Simulation summary

hexagonal Al3Y (P63/mmc, hexagonal), yttrium-on-aluminum antisite defect (Y_Al)
functional: RPBE + defect scattering theory
remark: not checked against measurements
residual resistivity in the dilute limit (averaged over directions): 44.9 μΩ cm per at.%

amorphous HfO2 with 6.7 OH per nm², (cyclopentadienyl)tris(dimethylamido)hafnium adsorbed on a full inhibitor layer of 3-hexyne (bound by hexyne + H* → C6H11*; 2.5 per nm²), 1.19 nm² cell
functional: r²SCAN+rVV10
remark: not checked against measurements; one patch of a glass that a learned potential made
molecular adsorption energy (negative if bound): -0.77 eV

clean RuAl(110), Br atom (in Br3Ti; bonded to Ti, and to Ru of the surface; one of 3 alike) of reacted TiBr4 (split into Br3Ti (on Al and Ru) and Br (on Ru)), surface coverage 1.00 nm⁻²
functional: r²SCAN ΔSCF on r²SCAN+rVV10 geometries
remark: not checked against measurements; other products may be lower
core-level Br 3d5/2 binding-energy shift (relative to Br bonded to Ti in gaseous TiBr4, after adding the adsorbate-free surface's work function): -2.20 eV
initial-state part of the Br 3d5/2 shift (relative to Br bonded to Ti in gaseous TiBr4, after adding the adsorbate-free surface's work function): -0.02 eV
final-state (screening) part of the Br 3d5/2 shift (relative to Br bonded to Ti in gaseous TiBr4, after adding the adsorbate-free surface's work function): -2.18 eV

β-Ga2O3 (C2/m), Ni on Ga's site, octahedral Ga site, charge -1, 2 unpaired electrons
functional: DFT-PBEsol
distance from Ni to O (the 5th to 6th nearest O): 2.11 Å
stretching force constant between Ni and O (the 5th to 6th nearest O): 1.7 eV/Å²

SiF3* on the Si-terminated hexagonal MoSi2(10-11) surface
functional: RPBE//rev-vdW-DF2
remark: the same calculation in rev-vdW-DF2 missed its lab check
formation energy (against HF(g), SiH4(g) and H2(g)): -3.47 eV

(Ge, Ti) co-doped monoclinic ZrO2 (P21/c) with 3.12% Ge and 3.12% Ti on the cation sites, cell and ions relaxed to zero stress, single Zr30GeTiO64 SQS cell
functional: DFT (LDA)
remark: not checked against measurements
calculated band gap (counting any defect levels): 3.09 eV

bare beta-Si3N4 (0001), gain peak (mostly the N-C stretch of CH3 bonded to N) in the infrared difference spectrum (after less before, reacting groups only, field normal to the surface, 20 cm-1 line width) of the step Hf(NEtMe)4 → Hf(NEtMe)3* + NEtMe*, 1.5 nm² surface cell
functional: r²SCAN+rVV10
remark: not checked against measurements; the product may have lower forms
infrared intensity gained (per cell, as that of one line of the same height): 25 km/mol

In-Ga-Zn oxide (amorphous, 3:1:2 metal atomic ratio), O atom (bonded to 2 In and 1 Ga; 3.60 Å from the defect) at interstitial H (charge +1; as a hydroxyl; nearest metals Zn at 2.5 Å, In at 2.5 Å, Zn at 2.7 Å, In at 2.8 Å and Ga at 3.5 Å)
functional: HSE06 on r²SCAN geometries
remark: such values missed their lab check; a learned potential made the glass; includes a lasting rearrangement of the glass
quadrupole coupling C_Q of ¹⁷O: 5.44 MHz

hexagonal gallium(III) nitride, nitrogen-on-gallium antisite defect (N_Ga), spin magnetic moments of 1 and 0 μB in charge states +3 and +2, respectively
functional: hybrid DFT (HSE06)
remark: such energies were too low in their lab check
vertical emission energy if radiative (electron capture at charge +3): 2.21 eV
vertical photoionization energy (hole release from charge +3): 1.00 eV

orthorhombic Al3Ni (Pnma, orthorhombic), Al_Ni–Ni_i complex, lowest-energy structure identified
functional: DFT (r2SCAN)
relaxation volume (128-site supercell): 19.4 Å³

OH-terminated amorphous SiO2 (4.1 OH/nm²), reaction O-H* + (O)2WF4* → (O)3WF3* + HF (later ligand exchange; following O-H* + WF6 → O-WF5* + HF and then O-H* + O-WF5* → (O)2WF4* + HF; the grafted W is bonded to two O of the surface), 1.45 nm² supercell
functional: rev-vdW-DF2//r²SCAN+rVV10
remark: not checked against measurements; includes a rearrangement after desorption; may be largely strain; one patch of a glass that a learned potential made
desorption energy of the gaseous product: -0.90 eV

MoO(OH)* → MoO* + OH* on Mo(321)
functional: rev-vdW-DF2
Mo-O distance in the transition state (breaking bond): 2.82 Å
magnitude of the transition state's imaginary frequency (rigid slab): 159 cm-1
net Bader charge on the adsorbate in the transition state: -1.37 e
zero-point correction to the forward barrier: -0.04 eV

reaction Ni(dmap)* → Ni(CH3N(CH2)CH2CH(CH3)O)* + H* on Ni-terminated δ-Ni2Si(100) (axes b < a < c), dmap: 1-dimethylamino-2-propoxide
functional: optB88-vdW//rev-vdW-DF2
remark: the same calculation in rev-vdW-DF2 missed its lab check; the barrier may be too low, as DFT didn't follow the whole path
activation barrier from the adsorbed reactant: 1.33 eV

gas-phase reaction GaMe2Cl + HF → GaMe2F + HCl
functional: ωB97M(2)//PBE0-D3(BJ)
remark: not checked against measurements; the saddle lies below the separated products; the reactants first form a complex; the barrier from the reactants' complex may be much higher
activation enthalpy at 298 K (one step, from separated reactants): -3.4 kJ/mol

a-SiN:H with 20 at.% H (Si44N62H26 model), reaction Si-N + NH3 → Si-NH2 + H-N of one molecule with one Si-N bond, transition-state structure, one representative bond of initial length 1.72 Å between the attacked Si (bound to 4 N) and the departing N (bound to 3 Si, at 123° and 147° to the bond)
functional: r²SCAN+rVV10
remark: the glass is a bond-switching model; other bonds change too; the attacked bond doesn't fully break
imaginary wavenumber with the rest of the glass held still: 679 cm-1
distance from the attacked Si to the leaving N: 1.83 Å
distance from the attacked Si to the molecule's N: 2.42 Å
distance from the molecule's N to the transferred H: 1.58 Å
distance from the leaving N to the transferred H: 1.07 Å

saddle point for the gas-phase PtCl2(CO)2 + CH3OH → Pt(CH3O)Cl(CO)2 + HCl protonolysis reaction, singlet pathway, elementary step 1 of 2
functional: ωB97X-D3(BJ)
magnitude of the imaginary frequency: 137 cm-1
total Hirshfeld charge on the first reactant's atoms: -0.08 e

argon–krypton neutral-atom pair in isolation, vs. Ecm, classical scattering on the repulsive part of V(r), lowest state found
functional: scalar-relativistic Hartree-Fock
remark: the same calculation in r2SCAN missed its lab check on noble gases' repulsion below 80 eV
momentum-transfer cross section (at 100 eV): 4.55 Å²
momentum-transfer cross section (at 300 eV): 2.53 Å²
momentum-transfer cross section (at 1000 eV): 1.18 Å²
momentum-transfer cross section (at 3000 eV): 0.563 Å²

CHCC(O)CHC* → CCHCO* + CHC* on Ir(211)
functional: optB88-vdW//rev-vdW-DF2
remark: not checked against measurements
reaction energy (each species adsorbed separately): -0.62 eV

strontium- and hafnium-codoped wurtzite GaN, with 4.17% and 4.17% of cation sites occupied, respectively, zero pressure, one Ga44Sr2Hf2N48 SQS, single-domain state
functional: DFT (LDA)
remark: not checked against measurements
piezoelectric constant e33: 1.00 C/m²
piezoelectric constant e31: -0.47 C/m²
piezoelectric constant e15: -0.33 C/m²
piezoelectric constant e31,f of a clamped film: -0.79 C/m²

gaseous Ti(O)H, name: hydridooxotitanium
functional: ωB97X-D3(BJ)
zero-point energy: 0.188 eV

In-Ga-Zn oxide (amorphous, 2:1:2 metal atomic ratio), Ga atom (bonded to 5 O; 2.94 Å from the defect) at interstitial H (charge -1; as a hydroxyl; nearest metals Ga at 2.4 Å, Zn at 2.4 Å, Zn at 2.6 Å, Zn at 2.7 Å and Zn at 2.9 Å)
functional: DFT (r2SCAN)
remark: such values missed their lab check; a learned potential made the glass; metals trap two of the electrons, and in HSE06 such forms are almost never as stable as charge +1; includes a lasting rearrangement of the glass
quadrupole coupling C_Q of ⁷¹Ga: -12.7 MHz
field-gradient asymmetry η: 0.58

bare NiAl(110), O atom (bonded to C and Si, and to Al of the surface; O-C 1.45 Å, O-Si 1.74 Å, O-surface Al 2.07 Å) of intact adsorbed Si(OEt)4, coverage 1.08 per nm²
functional: r²SCAN ΔSCF on r²SCAN+rVV10 geometries
remark: its lab check passed, but had no case like this; partly dissociated, with a bond stretched by over 18%
core-level O 1s binding energy (from the Fermi level, calibrated to one measured line): 532.53 eV

ilmenite polymorph of NdInO3, SG R-3, σij = 0
functional: HSE06 on r²SCAN+rVV10 geometries
remark: not checked against measurements; the ilmenite-type cell's phonons weren't tested; 4f levels left out
calculated band gap: 4.52 eV

Ru(0001) with one hcp-bound O atom per four top-layer Ru atoms (2×2 periodicity), Cl atom (in Cl3MoO; bonded to Mo) of reacted MoOCl4 (split into Cl3MoO (on O and Ru) and Cl (on Ru)), surface coverage 0.99 nm⁻²
functional: PBEsol ΔSCF on r²SCAN+rVV10 geometries
remark: not checked against measurements; other products may be lower
core-level Cl 2p3/2 binding-energy shift (relative to Cl bonded to Mo in gaseous MoOCl4, after adding the adsorbate-free surface's work function): -2.91 eV